{"formula": "Co4SnS8", "sg": "F-43m", "xc": "r2SCAN", "elastic constant (C11) [GPa]": 117, "elastic constant (C12) [GPa]": 64.3, "elastic constant (C44) [GPa]": 53.5}
{"formula": "hexagonal K6MgS4", "sg": "P63mc, hexagonal", "xc": "r2SCAN+rVV10 shifted to the HSE06 gap", "refractive index at long wavelengths": 1.81, "electronic permittivity": 3.28, "refractive index at 589 nm": 1.87, "birefringence at long wavelengths": 0.001, "birefringence at 589 nm": 0.001, "Abbe number": 18}